a dielectric-dependent hybrid + spin-orbit coupling gives the Pb0.5Ca0.5HfO3/Na0.5K0.5TaO3 heterojunction on Pb0.5Ca0.5HfO3(001) (remark: this method failed a lab check: barrier for electrons) a conduction-band edge of the second layer above that of the first layer of -1.59 eV.
HSE06 + spin-orbit coupling predicts that the InP0.8125As0.1875/In0.5Al0.5As0.75P0.25 heterojunction on InP(001) has a conduction-band edge of the second layer above that of the first layer of 0.417 eV, a valence-band edge of the first layer above that of the second layer of 0.00487 eV, a calculated band gap Eg of the first layer of 1.17 eV and a calculated band gap Eg of the second layer of 1.59 eV.
HSE06 + spin-orbit coupling predicts that the Ge/AlAs heterojunction on GaAs(110) (remark: this method failed a lab check: barrier for electrons) has a conduction-band edge of the second layer above that of the first layer of -0.000706 eV. As measured, the interface of Ge with AlAs has a conduction band offset of 0.55 eV (AlAs's edge is the higher, 300 K).
HSE06 + spin-orbit coupling predicts that the In0.75Al0.25As0.3125P0.125Sb0.5625/Hg0.3125Mg0.6875Se0.1875Te0.8125 heterojunction on MgSe0.1875Te0.8125(110) (remark: this method failed a lab check: barrier for electrons) has a conduction-band edge of the second layer above that of the first layer of 0.559 eV.
a dielectric-dependent hybrid + spin-orbit coupling predicts that the Ca0.5Sr0.5ZrO3/KNbO3 heterojunction on Ba0.5Sr0.5TiO3(001) (remark: this method failed a lab check: barrier for electrons) has a conduction-band edge of the second layer above that of the first layer of -2.58 eV.
a dielectric-dependent hybrid + spin-orbit coupling predicts that Sr0.5Pb0.5Sn0.75Ti0.25O3/PbSn0.75Ti0.25O3 on KNbO3(001) (remark: this method failed a lab check: barrier for electrons) has a conduction-band edge of the second layer above that of the first layer of -0.510 eV.
HSE06 + spin-orbit coupling predicts that the GaP/AlP heterojunction on GaAs0.75P0.25(110) has a conduction-band edge of the second layer above that of the first layer of -0.426 eV, a valence-band edge of the first layer above that of the second layer of 0.585 eV, a calculated band gap Eg of the first layer of 1.94 eV and a calculated band gap Eg of the second layer of 2.10 eV. In experiments on the interface of AlP with GaP (zincblende), the valence band offset is 0.55 eV (GaP's edge is the higher).
HSE06 + spin-orbit coupling gives In0.125Ga0.875As0.875P0.125/Al0.4375Ga0.5625As0.0625P0.9375 on AlAs0.9375P0.0625(001) a conduction-band edge of the second layer above that of the first layer of 0.0459 eV, a valence-band edge of the first layer above that of the second layer of 0.519 eV, a calculated band gap Eg of the first layer of 1.22 eV and a calculated band gap Eg of the second layer of 1.79 eV.
HSE06 + spin-orbit coupling predicts that the MgSe0.4375S0.5625/ZnTe0.5S0.5 heterojunction on ZnSe(001) has a conduction-band edge of the second layer above that of the first layer of -0.0495 eV, a valence-band edge of the first layer above that of the second layer of -1.64 eV, a calculated band gap Eg of the first layer of 3.84 eV and a calculated band gap Eg of the second layer of 2.15 eV.
HSE06 + spin-orbit coupling predicts that the GaSb0.375As0.625/AlSb0.75As0.25 heterojunction on GaSb0.375As0.625(110) has a conduction-band edge of the second layer above that of the first layer of 0.0310 eV, a valence-band edge of the first layer above that of the second layer of 0.0110 eV, a calculated band gap Eg of the first layer of 0.757 eV and a calculated band gap Eg of the second layer of 0.799 eV.
a dielectric-dependent hybrid + spin-orbit coupling predicts that the β-Al1.25In0.25Ga0.5O3/β-Ga1.5Al0.5O3 heterojunction on β-Ga1.5Al0.5O3(010) has a conduction-band edge of the second layer above that of the first layer of -0.252 eV, a calculated band gap Eg of the first layer of 6.02 eV and a calculated band gap Eg of the second layer of 5.58 eV.
HSE06 + spin-orbit coupling gives the Al0.9375In0.0625N/Ga0.375Al0.625N heterojunction on GaN(0001) a conduction-band edge of the second layer above that of the first layer of -0.239 eV, a calculated band gap Eg of the first layer of 4.72 eV and a calculated band gap Eg of the second layer of 4.31 eV.
HSE06 + spin-orbit coupling predicts that Al0.5Ga0.5As/Zn0.6875Cd0.3125S on GaAs(110) (remark: this method failed a lab check: barrier for electrons) has a conduction-band edge of the second layer above that of the first layer of -0.630 eV.
HSE06 + spin-orbit coupling predicts that InAs0.375P0.625/Zn0.3125Cd0.6875Se on InP(110) (remark: this method failed a lab check: barrier for electrons) has a conduction-band edge of the second layer above that of the first layer of -0.0191 eV.
HSE06 + spin-orbit coupling gives the Ge0.9375Si0.0625/Ge0.0625Si0.9375 heterojunction on Si(001) a conduction-band edge of the second layer above that of the first layer of -0.344 eV, a valence-band edge of the first layer above that of the second layer of 0.919 eV, a calculated band gap Eg of the first layer of 0.498 eV and a calculated band gap Eg of the second layer of 1.07 eV.
HSE06 + spin-orbit coupling gives In0.625Al0.125Ga0.25As0.125P0.875/In0.625Al0.375As on In0.625Al0.375As(001) a conduction-band edge of the second layer above that of the first layer of -0.109 eV, a valence-band edge of the first layer above that of the second layer of -0.0701 eV, a calculated band gap Eg of the first layer of 1.31 eV and a calculated band gap Eg of the second layer of 1.13 eV.